Calculated properties

With HSE06 on r2SCAN geometries, we obtain for an O atom (neighbours Ga at 1.80 Å (which has 4 O), Zn at 1.92 Å (4 O), Zn at 1.97 Å (5 O); H at 2.25 Å; 2.24 Å from the defect) at an O vacancy holding two H (charge +1; as two H on metals; the missing O was bonded to 2 Ga and 2 Zn; nearest metals Ga at 2.2 Å, Zn at 2.4 Å, Ga at 2.4 Å, Zn at 2.6 Å and Ga at 3.6 Å) in amorphous oxide of Ga and Zn in the atomic ratio 2:1 (remark: a learned potential made the glass; this form is never the stable one in HSE06) a net s spin on the atom (in its PAW sphere) of 0.005 electrons and a net p spin on the atom (in its PAW sphere) of 0.095 electrons.
With LAK on r2SCAN geometries, we obtain for a Ga atom (neighbours O at 1.83, 1.85, 1.85 and 1.86 Å; nearest metal Zn at 3.13 Å; 3.06 Å from the defect) at interstitial H (charge 0; as H on metal; nearest metals Zn at 1.7 Å, In at 2.1 Å, Ga at 2.7 Å, Zn at 2.8 Å and Ga at 3.0 Å) in amorphous InGaZnO4 (cooled at 270 K/ps) (remark: a learned potential made the glass; the structure isn't a minimum in HSE06; this form is never the stable one in HSE06) a net s spin on the atom (in its PAW sphere) of -0.002 electrons, a net p spin on the atom (in its PAW sphere) of -0.003 electrons and a net d spin on the atom (in its PAW sphere) of 0.001 electrons.
Calculations on an O atom (neighbours Ga at 1.86 Å (which has 4 O), In at 2.12 Å (5 O), In at 2.13 Å (5 O); 2.89 Å from the defect) at an O vacancy (charge +1; the missing O was bonded to 2 In and 2 Zn; nearest metals Zn at 1.8 Å, In at 2.2 Å, In at 2.5 Å, Zn at 2.6 Å and Ga at 3.3 Å) in amorphous indium gallium zinc oxide with an atomic ratio of In:Ga:Zn = 1:1:2 with LAK on r2SCAN geometries (remark: a learned potential made the glass; this form is never the stable one in HSE06) yield a net s spin on the atom (in its PAW sphere) of 0.009 electrons and a net p spin on the atom (in its PAW sphere) of 0.064 electrons.
With r²SCAN, we obtain for an O atom (neighbours Zn at 1.98 Å (which has 4 O), In at 2.18 Å (5 O), In at 2.23 Å (6 O), In at 2.29 Å (5 O); 2.73 Å from the defect) at an O vacancy holding one H (charge 0; as H on metal; the missing O was bonded to 2 In, 1 Ga and 1 Zn; nearest metals In at 2.0 Å, In at 2.0 Å, In at 2.6 Å, In at 3.3 Å and Ga at 3.5 Å) in amorphous indium gallium zinc oxide with an atomic ratio of In:Ga:Zn = 5:1:3 (remark: a learned potential made the glass; the structure isn't a minimum in HSE06; it may ionize in a larger cell; this form is never the stable one in HSE06) a net s spin on the atom (in its PAW sphere) of 0.011 electrons and a net p spin on the atom (in its PAW sphere) of 0.050 electrons.
Calculations on an O atom (neighbours Ga at 1.83 Å (which has 4 O), Ga at 1.84 Å (5 O), Zn at 1.96 Å (4 O); 2.4 Å from the defect) at interstitial H (charge 0; as H on metal; nearest metals Zn at 1.9 Å, Ga at 2.2 Å, Ga at 2.8 Å, Ga at 2.9 Å and Ga at 3.0 Å) in amorphous oxide of Ga and Zn in the atomic ratio 5:1 with HSE06 on r2SCAN geometries (remark: a learned potential made the glass; this form is never the stable one in HSE06) yield a net s spin on the atom (in its PAW sphere) of 0.002 electrons and a net p spin on the atom (in its PAW sphere) of 0.060 electrons.
Calculations on an O atom (neighbours Ga at 1.88 Å (which has 4 O), Zn at 2.12 Å (4 O), In at 2.19 Å (5 O), In at 2.25 Å (4 O); 3.18 Å from the defect) at an O vacancy (charge +1; the missing O was bonded to 2 In and 1 Ga; nearest metals In at 2.3 Å, In at 2.4 Å, Ga at 2.9 Å, In at 3.0 Å and Zn at 3.4 Å) in amorphous indium gallium zinc oxide with an atomic ratio of In:Ga:Zn = 2:3:1 with HSE06 on r2SCAN geometries (remark: a learned potential made the glass; it may ionize in a larger cell; this form is never the stable one in HSE06) yield a net s spin on the atom (in its PAW sphere) of 0.012 electrons and a net p spin on the atom (in its PAW sphere) of 0.053 electrons.
Calculations on a Zn atom (neighbours O at 1.91, 2.00, 2.06 and 2.09 Å; nearest metal Zn at 2.66 Å; 4.35 Å from the defect) at an O vacancy (charge +1; the missing O was bonded to 2 Ga and 2 Zn; nearest metals Ga at 1.7 Å, Zn at 2.0 Å, Ga at 2.5 Å, Zn at 2.7 Å and Zn at 2.9 Å) in amorphous Ga-Zn oxide (Ga:Zn = 1:1) with LAK on r2SCAN geometries (remark: a learned potential made the glass; this form is never the stable one in HSE06) yield a net s spin on the atom (in its PAW sphere) of 0.002 electrons, a net p spin on the atom (in its PAW sphere) of 0.001 electrons and a net d spin on the atom (in its PAW sphere) of 0.000 electrons.
With r²SCAN, we obtain for an In atom (neighbours O at 2.08, 2.11 and 2.14 Å; nearest metal In at 3.39 Å; 2.0 Å from the defect) with the most spin in its sphere at an O vacancy (charge +1; the missing O was bonded to 3 In; nearest metals In at 2.0 Å, In at 2.1 Å, In at 2.9 Å, In at 3.2 Å and In at 3.7 Å) in amorphous oxide of In and Zn in the atomic ratio 2:1 (remark: a learned potential made the glass; it may ionize in a larger cell; this form is never the stable one in HSE06) a net s spin on the atom (in its PAW sphere) of 0.119 electrons, a net p spin on the atom (in its PAW sphere) of 0.061 electrons and a net d spin on the atom (in its PAW sphere) of -0.001 electrons.
With HSE06 on r2SCAN geometries, we obtain for an In atom (neighbours O at 2.11, 2.15, 2.16, 2.18, 2.23 and 2.33 Å; nearest metal In at 3.07 Å; 3.88 Å from the defect) at an O vacancy (charge +1; the missing O was bonded to 2 In and 2 Zn; nearest metals In at 2.1 Å, Zn at 2.2 Å, In at 2.3 Å, Zn at 2.5 Å and Zn at 3.5 Å) in amorphous indium gallium zinc oxide with an atomic ratio of In:Ga:Zn = 2:1:1 (remark: a learned potential made the glass; it may ionize in a larger cell; this form is never the stable one in HSE06) a net s spin on the atom (in its PAW sphere) of 0.003 electrons, a net p spin on the atom (in its PAW sphere) of -0.001 electrons and a net d spin on the atom (in its PAW sphere) of 0.000 electrons.
With HSE06 on r2SCAN geometries, we obtain for an In atom (neighbours O at 2.14, 2.17, 2.25, 2.27 and 2.64 Å; nearest metal Zn at 2.84 Å; 1.81 Å from the defect) with the most spin in its sphere at an O vacancy (charge +1; the missing O was bonded to 2 In and 1 Zn; nearest metals Zn at 1.7 Å, In at 1.8 Å, In at 2.3 Å, In at 3.3 Å and Zn at 3.6 Å) in amorphous oxide of In and Zn in the atomic ratio 1:2 (remark: a learned potential made the glass; this form is never the stable one in HSE06) a net s spin on the atom (in its PAW sphere) of 0.088 electrons, a net p spin on the atom (in its PAW sphere) of 0.067 electrons and a net d spin on the atom (in its PAW sphere) of 0.010 electrons.
Calculations on an O atom (neighbours Zn at 1.96 Å (which has 3 O), Zn at 1.98 Å (4 O), Zn at 2.05 Å (4 O), Zn at 2.18 Å (4 O); 2.46 Å from the defect) at an O vacancy (charge +1; the missing O was bonded to 4 Zn; nearest metals Zn at 1.9 Å, Zn at 2.1 Å, Zn at 2.3 Å, Zn at 2.4 Å and Zn at 3.4 Å) in amorphous oxide of In and Zn in the atomic ratio 1:3 with r²SCAN (remark: a learned potential made the glass; the structure isn't a minimum in HSE06; it may ionize in a larger cell; this form is never the stable one in HSE06) yield a net s spin on the atom (in its PAW sphere) of 0.008 electrons and a net p spin on the atom (in its PAW sphere) of 0.037 electrons.
With LAK on r2SCAN geometries, we obtain for an O atom (neighbours Ga at 1.86 Å (which has 3 O), Zn at 2.00 Å (4 O), Zn at 2.10 Å (5 O), In at 2.19 Å (5 O); 2.54 Å from the defect) at an O vacancy (charge +1; the missing O was bonded to 2 Ga and 1 Zn; nearest metals Ga at 1.8 Å, Ga at 1.8 Å, Zn at 2.1 Å, Ga at 2.9 Å and Zn at 3.5 Å) in amorphous In-Ga-Zn oxide (In:Ga:Zn = 1:3:2) (remark: a learned potential made the glass; this form is never the stable one in HSE06) a net s spin on the atom (in its PAW sphere) of 0.004 electrons and a net p spin on the atom (in its PAW sphere) of 0.075 electrons.
Calculations on an H atom (neighbours Ga at 2.04 Å (which has 4 O); nearest O at 2.29 and 2.36 Å) with the most spin in its sphere at interstitial H (charge 0; as H on metal; nearest metals Ga at 2.0 Å, Ga at 2.7 Å, Ga at 2.8 Å, Ga at 3.0 Å and Ga at 3.1 Å) in amorphous oxide of In and Ga in the atomic ratio 1:2 with r²SCAN (remark: a learned potential made the glass; this form is never the stable one in HSE06) yield a net s spin on the atom (in its PAW sphere) of 0.330 electrons.
Calculations on an O atom (neighbours Ga at 1.88 Å (which has 4 O), Ga at 1.89 Å (4 O), Ga at 2.30 Å (4 O); 5.26 Å from the defect) at an O vacancy holding one H (charge 0; as H on metal; the missing O was bonded to 1 Ga and 3 Zn; nearest metals Zn at 1.5 Å, Ga at 2.1 Å, Zn at 2.6 Å, Zn at 3.1 Å and Ga at 3.2 Å) in amorphous indium gallium zinc oxide with an atomic ratio of In:Ga:Zn = 1:3:6 with HSE06 on r2SCAN geometries (remark: a learned potential made the glass; this form is never the stable one in HSE06) yield a net s spin on the atom (in its PAW sphere) of 0.009 electrons and a net p spin on the atom (in its PAW sphere) of 0.084 electrons.
With HSE06 on r2SCAN geometries, we obtain for a Zn atom (neighbours O at 1.91, 1.98 and 2.11 Å; nearest metal Ga at 3.05 Å; 2.01 Å from the defect) at an O vacancy (charge +1; the missing O was bonded to 1 Ga and 2 Zn; nearest metals Ga at 1.7 Å, Zn at 2.0 Å, Zn at 2.3 Å, Ga at 3.2 Å and Ga at 3.5 Å) in amorphous oxide of Ga and Zn in the atomic ratio 1:2 (remark: a learned potential made the glass; this form is never the stable one in HSE06) a net s spin on the atom (in its PAW sphere) of 0.029 electrons, a net p spin on the atom (in its PAW sphere) of 0.028 electrons and a net d spin on the atom (in its PAW sphere) of 0.008 electrons.
With HSE06 on r2SCAN geometries, we obtain for an O atom (neighbours Zn at 1.87 Å (which has 3 O), In at 2.08 Å (4 O), In at 2.17 Å (6 O); 2.66 Å from the defect) at an O vacancy (charge +1; the missing O was bonded to 2 In and 2 Zn; nearest metals In at 1.9 Å, Zn at 2.2 Å, In at 2.3 Å, Zn at 2.6 Å and In at 3.4 Å) in amorphous indium gallium zinc oxide with an atomic ratio of In:Ga:Zn = 4:2:3 (remark: a learned potential made the glass; this form is never the stable one in HSE06) a net s spin on the atom (in its PAW sphere) of 0.005 electrons and a net p spin on the atom (in its PAW sphere) of 0.057 electrons.